Computed values

amorphous In-Ga-Zn oxide (In:Ga:Zn = 2:1:1), O atom (bonded to 3 In and 1 Ga; to 2 In and 1 Ga without the defect; 2.69 Å from the defect) at an O vacancy holding two H (charge 0; as two H on metals; the missing O was bonded to 4 In; nearest metals In at 1.9 Å, In at 2.4 Å, In at 2.6 Å, In at 3.5 Å and In at 3.6 Å) by LAK on r²SCAN geometries (remark: such values missed their lab check; a learned potential made the glass; includes a lasting rearrangement of the glass; the sign means little, as η is near 1) -> C_Q (e²qQ/h) of ¹⁷O 1.66 MHz
am-InGaZnO4, O atom (bonded to 2 In and 1 Ga; 3.93 Å from the defect) at interstitial H (charge -1; as a hydroxyl; nearest metals Ga at 2.4 Å, In at 2.6 Å, Ga at 2.7 Å, Zn at 2.8 Å and In at 3.3 Å) by HSE06 on r²SCAN geometries (remark: such values missed their lab check; a learned potential made the glass; it may ionize in a larger cell; metals trap two of the electrons, and in HSE06 such forms are almost never as stable as charge +1) -> C_Q (e²qQ/h) of ¹⁷O 4.83 MHz
amorphous In-Ga-Zn oxide (In:Ga:Zn = 2:2:1), O atom (bonded to 2 In and 1 Ga; 3.92 Å from the defect) at interstitial H (charge -1; as H on metal; nearest metals In at 1.9 Å, In at 1.9 Å, Zn at 3.0 Å, Ga at 3.3 Å and In at 3.4 Å) by LAK on r²SCAN geometries (remark: such values missed their lab check; a learned potential made the glass; usually not the lowest form at this charge) -> C_Q (e²qQ/h) of ¹⁷O -3.47 MHz
amorphous In-Ga-Zn oxide (In:Ga:Zn = 4:2:3), O atom (bonded to 1 In, 1 Ga and 2 Zn at 1.88 to 2.41 Å), defect-free, quenched sample 2 by r²SCAN (remark: such values missed their lab check; a learned potential made the glass) -> C_Q (e²qQ/h) of ¹⁷O 2.53 MHz, η (EFG) 0.41